Calculated properties

formula & space group & method & remark & formation energy [eV/atom] \\
\hline
Ba₅Ga₆ & P-6m2, no. 187 & TPSS & doubtful: it includes the strain energy of another functional's geometry & -0.4 \\